Computed values

We ran DFT-HSE06 on Ag3HfF7 [#8] (+2.4% uniaxial strain along [100]) and found that its theoretical band gap is 3.48 eV.